Calculated properties

According to HSE12s+SOC, PdZn₃N (Pm-3m, cubic) has a density of states within about 0.2 eV of the Fermi energy of 0.312 states/eV per atom. According to DFT-r2SCAN, ZrNbW₂N₄ (Pmm2, orthorhombic) has a density of states within about 0.2 eV of the Fermi energy of 0.258 states/eV per atom. At the HSEsol level, InGa₂ (I4/mmm, tetragonal) (cell parameters taken from InSn₂) (remark: doubtful) shows a density of states within about 0.2 eV of the Fermi energy of 0.488 states/eV per atom and a mean carrier speed at the Fermi energy of 9.779 10⁵ m/s. At the SOGGA level, MgSc₂Zr (P4/mmm, tetragonal) shows a density of states within about 0.2 eV of the Fermi energy of 1.128 states/eV per atom and a mean carrier speed at the Fermi energy of 2.256 10⁵ m/s. According to DFT (LDA), PtAu₃ (C2/m, monoclinic) ((001) plane strained biaxially by +2.4%) (remark: doubtful: the average over energy may be far from the value at the Fermi level itself, and can even change the other way) has a density of states within about 0.2 eV of the Fermi energy of 0.381 states/eV per atom. According to DFT-HSE06, TiTa₂NbC₂ (Pm, monoclinic) has a density of states within about 0.2 eV of the Fermi energy of 0.458 states/eV per atom. At the DFT-r2SCAN level, SrPtAs2 (P2/m) shows a density of states within about 0.2 eV of the Fermi energy of 0.100 states/eV per atom, a GH of 30.86 GPa, a VRH-averaged elastic modulus E of 79.88 GPa, a νH of 0.294, a longitudinal wave speed cL in a polycrystal of 3.734 km/s and a polycrystalline shear wave velocity of 2.016 km/s. At the LAK level, In₂Al₃N₄Sb (R3m, rhombohedral) shows a density of states within about 0.2 eV of the Fermi energy of 0.101 states/eV per atom. At the SCAN level, ZrGaAl2 (I4/mmm) (at 15 GPa) shows a density of states within about 0.2 eV of the Fermi energy of 0.282 states/eV per atom and a mean carrier speed at the Fermi energy of 7.124 10⁵ m/s. At the optB86b-vdW level, HfZrSnSe6 (R3) shows a density of states within about 0.2 eV of the Fermi energy of 0.138 states/eV per atom. At the DFT-PBEsol level, SrAg₂P₂ (I4/mmm, tetragonal) (cell parameters taken from SrPd₂P₂) shows a density of states within about 0.2 eV of the Fermi energy of 0.281 states/eV per atom, a Drude ħω_p (rms average over x, y and z) of 3.188 eV, a Drude plasma frequency for light polarized in the basal plane of 3.366 eV, a c-axis Drude plasma frequency of 2.799 eV, an orientation-averaged ρλ product of 31.81 10⁻¹⁶ Ω m² and a basal-plane ρλ of 29.21 10⁻¹⁶ Ω m². According to DFT-PBEsol, Zr₂Ta₂Pt (I4/mmm, tetragonal) has a density of states within about 0.2 eV of the Fermi energy of 0.926 states/eV per atom, a GH of 61.26 GPa, a VRH-averaged elastic modulus E of 164.3 GPa, an elastic constant C11 of 248.9 GPa, an elastic constant C12 of 134.2 GPa and an elastic constant C13 of 138.8 GPa. At the DFT-HSE06 level, CuNiSn (P4/nmm, tetragonal) shows a density of states within about 0.2 eV of the Fermi energy of 0.377 states/eV per atom. According to DFT-PBEsol, SrGa₆ (P4/mmm, tetragonal) has a density of states within about 0.2 eV of the Fermi energy of 0.328 states/eV per atom. At the BEEF-vdW level, orthorhombic nickel monosilicide (Pnma, orthorhombic) (-3% [001] uniaxial strain, lateral dimensions fixed) shows a density of states within about 0.2 eV of the Fermi energy of 0.270 states/eV per atom, a strain energy Es of 8.193 meV per atom and a uniaxial tensile stress (negative in compression) of -7.216 GPa. At the revTPSS level, TiPdIrAu (I-4m2) shows a density of states within about 0.2 eV of the Fermi energy of 0.470 states/eV per atom and a mean carrier speed at the Fermi energy of 4.464 10⁵ m/s. According to DFT-PBEsol, Sn4SiGe5 (Imm2) has a density of states within about 0.2 eV of the Fermi energy of 0.091 states/eV per atom. At the WC level, InGe (P4/mmm) shows a density of states within about 0.2 eV of the Fermi energy of 0.496 states/eV per atom and a mean carrier speed at the Fermi energy of 11.85 10⁵ m/s. At the DFT-HSE06 level, SrAuIn₂Ge (I4mm, tetragonal) (+1% [110] uniaxial strain, lateral dimensions fixed) shows a density of states within about 0.2 eV of the Fermi energy of 0.221 states/eV per atom, a strain energy Es of 0.704 meV per atom and a uniaxial tensile stress (negative in compression) of 0.913 GPa. At the HISS+SOC level, Cu3Au-type TiPt₃ (at a pressure of 12 GPa) shows a density of states within about 0.2 eV of the Fermi energy of 0.197 states/eV per atom and a mean carrier speed at the Fermi energy of 3.642 10⁵ m/s. At the DFT-r2SCAN level, KBaTi₂O₆ (Pmm2, orthorhombic) shows a density of states within about 0.2 eV of the Fermi energy of 0.499 states/eV per atom. At the DFT-PBEsol level, Mo₃Cr (Immm, orthorhombic) ((001) plane strained biaxially by -1%) shows a density of states within about 0.2 eV of the Fermi energy of 0.675 states/eV per atom, a mean carrier speed at the Fermi energy of 5.988 10⁵ m/s, a strain energy Es of 3.955 meV per atom and a direction-averaged in-plane stress σip (positive for tension) of -4.657 GPa. At the DFT-PBEsol level, Ba₂Au₂Zn (Immm, orthorhombic) shows a density of states within about 0.2 eV of the Fermi energy of 0.505 states/eV per atom, a GH of 14.54 GPa, a VRH-averaged elastic modulus E of 38.89 GPa, a Drude ħω_p (rms average over x, y and z) of 3.345 eV, an orientation-averaged ρλ product of 24.32 10⁻¹⁶ Ω m² and a νH of 0.337. At the AM05 level, TiNiIrSn (I-4m2, tetragonal) (cell parameters taken from TiIrRhSn) (remark: doubtful: the average over energy may be far from the value at the Fermi level itself, and can even change the other way) shows a density of states within about 0.2 eV of the Fermi energy of 0.722 states/eV per atom, a mean carrier speed at the Fermi energy of 1.598 10⁵ m/s and a spin polarization around the Fermi energy of -4.42 %.